First-principles data

PBEsol on r²SCAN+rVV10 geometries predicts that an isolated slab with 12 metal-atom layers built from bulk ferroelectric Pca21 ZrO₂ in the (001) orientation (spontaneous polarization along c, (1×2) supercell, 1 O²⁻/53 Å² shifted from the − face to the + face) (remark: not checked against measurements; rough, as the bare film leaves this phase) has a total-energy difference from the pristine slab per charge pair introduced at the surfaces (negative = stabilizing) of 1.644 eV.
r²SCAN+rVV10 predicts that a free-standing (001) film of 6 cation layers cut from antipolar orthorhombic (Pbca) Hf0.5Zr0.5O2 (indexed on a 10.0 × 5.2 × 5.1 Å cell, Hf and Zr in alternate planes, with 5 H2O taken up on each face per 53 Å² cell) (remark: this method missed its lab check; the bare film is only metastable) has an average adsorption energy E_ads per H₂O molecule, referenced to the clean slab (negative if favourable) of -1.645 eV.
r²SCAN on r²SCAN+rVV10 geometries gives an isolated slab with 8 metal-atom layers built from bulk ferroelectric Pca21 HfO₂ in the (101) orientation (spontaneous polarization along c, (1×2) supercell, 1 O²⁻/73 Å² shifted from the − face to the + face) (remark: not checked against measurements; the bare film is only metastable) a total-energy difference from the pristine slab per charge pair introduced at the surfaces (negative = stabilizing) of -1.759 eV.